{"compound": "Cu4Pb2SeSTe4", "space_group": "Cm", "method": "PET-OMAD-S (machine-learned potential)", "ΔE_f [eV/atom]": -0.09}
{"compound": "Li2NbVS4", "space_group": "P-6m2, #187", "method": "RPA@r2SCAN", "remark": "doubtful: it includes the strain energy of another functional's geometry", "ΔE_f [eV/atom]": -1.47}
{"compound": "zinc selenide (ZnSe)", "space_group": "P6_3/mmc, #194", "method": "r2SCAN+D3(BJ)", "ΔE_f [eV/atom]": -0.52, "experimental value": "ZnSe (F-43m): formation enthalpy -163 kJ/mol (298 K)"}
{"compound": "V2Nb3MoC4", "space_group": "P3m1, #156", "method": "DFT-PBEsol", "ΔE_f [eV/atom]": -0.25}
{"compound": "Ta6W5Mo", "space_group": "Immm", "method": "SOGGA11", "ΔE_f [eV/atom]": -0.12}
{"compound": "BaAl2HfO6", "space_group": "I-42m, #121", "method": "LAK", "remark": "doubtful: it includes the strain energy of another functional's geometry", "ΔE_f [eV/atom]": -3.19}
{"compound": "Cd2SnGeP4", "space_group": "Aem2, #39", "method": "DFT-r2SCAN", "remark": "doubtful: it includes the strain energy of another functional's geometry", "ΔE_f [eV/atom]": -0.14}
{"compound": "Mg2Cu3Si", "space_group": "R-3m, #166", "method": "RPA@r2SCAN", "ΔE_f [eV/atom]": -0.20}
{"compound": "HfSbTe4", "space_group": "C2, #5", "method": "rev-vdW-DF2", "ΔE_f [eV/atom]": -0.39}
{"compound": "W3Pd2", "space_group": "I4/mmm, #139", "method": "rMS-RPBEl", "ΔE_f [eV/atom]": 0.09}
{"compound": "Pb2SnZr3O9", "space_group": "P4/mmm, #123", "method": "DFT-PBEsol", "ΔE_f [eV/atom]": -2.49}
{"compound": "BaZrPb2O6", "space_group": "P4mm", "method": "DFT-HSE06", "ΔE_f [eV/atom]": -2.13}
{"compound": "LiOsAs2O6", "space_group": "R3, #146", "method": "DFT-r2SCAN", "remark": "doubtful: it includes the strain energy of another functional's geometry", "ΔE_f [eV/atom]": -1.26}
{"compound": "HfPtCuIn", "space_group": "F-43m, #216", "method": "DFT-r2SCAN", "ΔE_f [eV/atom]": -0.63}
{"compound": "Zr3PdNi3Bi4", "space_group": "Pm, #6", "method": "DFT-HSE06", "remark": "doubtful: it includes the strain energy of another functional's geometry", "ΔE_f [eV/atom]": -0.45}
{"compound": "C8H4I2O2", "space_group": "C2/c, #15", "method": "r2SCAN+D3(BJ)", "ΔE_f [eV/atom]": -0.09}
{"compound": "Mn3In2Si", "space_group": "Cmmm, #65", "method": "DFT-PBEsol", "ΔE_f [eV/atom]": 0.10}
{"compound": "SrCa2NP", "space_group": "P4/mmm", "method": "SevenNet-l3i5 (machine-learned potential)", "ΔE_f [eV/atom]": -0.94}
{"compound": "PtCu3Al4", "space_group": "Im-3m, #229", "method": "DFT-HSE06", "ΔE_f [eV/atom]": -0.45}
{"compound": "TaIrCo4", "space_group": "F-43m", "method": "BLYP", "remark": "doubtful: it includes the strain energy of another functional's geometry", "ΔE_f [eV/atom]": -0.15}
{"compound": "Ir2NiSi2", "space_group": "P3m1, #156", "method": "DFT-PBEsol", "ΔE_f [eV/atom]": -0.23}
{"compound": "VSi", "space_group": "P2_13, #198", "method": "RPA@r2SCAN", "ΔE_f [eV/atom]": -0.42}
{"compound": "C2N4O4Se3", "space_group": "C2/c, #15", "method": "r2SCAN+D3(BJ)-ATM", "ΔE_f [eV/atom]": 0.35}
{"compound": "LaAlSiO5", "space_group": "C2/c, #15", "method": "DFT-PBEsol", "ΔE_f [eV/atom]": -3.24}